Computed values

Crystal & Symmetry & Case & Functional & Remark & Surface energy per unit area [J m⁻²] \\
\hline
NiCoGeSi & Pmm2 & (1 1 0) facet, 8.9 Å thin film & DFT-PBEsol & - & 1.29 \\
V3Mo2 & R-3m & (11-20) surface, 8.5 Å film & WC & doubtful: it includes the strain energy of another functional's geometry & 2.89 \\
AgPdLa$_2$Ge$_2$ & P$\bar{6}$m2 & (11$\bar{2}$0) facet, 11.0 Å thin film & HISS & doubtful: it includes the strain energy of another functional's geometry & 1.25 \\
IrBa$_3$C$_3$N$_3$ & P6$_3$/m & (0001) facet, 5.7 Å thin film & r2SCAN+SOC & - & 0.56 \\
Mo$_4$Sc$_3$ & I4/mmm & (1 0 1) facet, 9.4 Å thin film & PET-OMAD-S (machine-learned potential) & - & 2.07 \\
stannite HgCu$_2$GeS$_4$ & - & (1 0 0) facet, 13.6 Å thin film & DFT-PBEsol & - & 0.74 \\
MoZr$_2$HfC$_4$ & C2/m & (0 1 0) facet, 8.1 Å thin film & DFT-PBEsol & - & 3.17 \\
Ti2CoZn & P4/mmm & (110) surface, 6.3 Å film & SOGGA & doubtful: it includes the strain energy of another functional's geometry & 2.11 \\
HgSnS$_2$ & P$\bar{1}$ & (0 0 1) facet, 9.2 Å thin film & DFT-PBEsol & - & 0.49 \\
HgCd$_3$S$_3$Se & Cm & (0 1 0) facet, 10.4 Å thin film & HSEsol & doubtful: it includes the strain energy of another functional's geometry & 0.34 \\
HfAg$_2$BaSe$_4$ & I222 & (0 0 1) facet, 4.2 Å thin film & rMS-RPBEl & doubtful: it includes the strain energy of another functional's geometry & 0.10 \\
CuScBaSe$_3$ & P2$_1$/m & (0 1 0) facet, 4.0 Å thin film & PET-MAD-S 1.6 (machine-learned potential) & - & 0.49 \\
AcOH & F-43m & (110) surface, 8.3 Å film & DFT-HSE06 & - & 0.68 \\
CuRb$_2$Cs$_3$Sb$_2$ & R$\bar{3}$m & (10$\bar{1}$0) facet, 9.0 Å thin film & DFT-HSE06 & doubtful: the cells may differ in a second way, such as a distortion that only some of them made, so their differences needn't come from the stated change & 0.28 \\
CuCo$_4$ & I4/m & (1 0 1) facet, 8.9 Å thin film & DFT-PBEsol & - & 2.96 \\
Ba$_2$CN$_2$Br$_2$ & C2/m & (0 1 0) facet, 4.6 Å thin film & DFT (LDA) & doubtful: it includes the strain energy of another functional's geometry & 0.41 \\
tetragonal GeP & I4mm & (110) surface, 7.5 Å film & BEEF-vdW & doubtful: it includes the strain energy of another functional's geometry & 0.55 \\
Fe$_3$VZr$_2$ & P6$_3$/mmc & (10$\bar{1}$0) facet, 13.0 Å thin film & WC & doubtful: it includes the strain energy of another functional's geometry & 2.68 \\
W$_3$TaN$_4$ & P$\bar{6}$m2 & (11$\bar{2}$0) facet, 5.7 Å thin film & r2SCAN+SOC & doubtful: it includes the strain energy of another functional's geometry & 2.08 \\
AlGa$_3$P$_3$Sb & R3m & (11$\bar{2}$0) facet, 7.9 Å thin film & DFT-HSE06 & - & 0.65 \\
InAuLa & Pnma & (1 1 0) facet, 8.1 Å thin film & DFT-PBEsol & - & 1.14 \\
Al$_2$Cu$_4$Sr$_3$ & C2/m & (1 1 0) facet, 16.0 Å thin film & DFT-PBEsol & - & 1.01 \\
ZnRhTi & P$\bar{3}$m1 & (11$\bar{2}$0) facet, 8.7 Å thin film & optPBE-vdW & doubtful: it includes the strain energy of another functional's geometry & 1.64 \\
Ga$_2$Hf & Cmmm & (1 0 0) facet, 7.9 Å thin film & MACE-MPA-0 (machine-learned potential) & - & 1.46 \\